DFT results

compound & case & functional & remark & result \\
\hline
Re2 cluster on Mo(110) & most stable of the structures adsorbed flat & r²SCAN+rVV10 & - & minimum Re-Re interatomic distance in the cluster 2.57 Å; shortest interatomic distance to Mo in the surface 2.38 Å; overall charge state of the cluster from Bader charge analysis -0.91 e; net Hirshfeld spin moment of the cluster 0.0 μB; adhesion energy relative to the free cluster frozen in its supported geometry (positive = bound) 11.36 eV \\
Re_2/Si(100)-p(2×2), clean, asymmetric dimers & lowest-energy isomer located, incl. any surface reaction & r²SCAN+rVV10 & an atom lies within the surface; the lowest form lies wholly beneath the top layer; it reacts with the surface, and a lower structure may well be missing & minimum Re-Re interatomic distance in the cluster 3.14 Å; shortest interatomic distance to Si in the surface 2.37 Å; net Hirshfeld spin moment of the cluster 0.5 μB; adhesion energy relative to the free cluster frozen in its supported geometry (positive = bound) 12.74 eV \\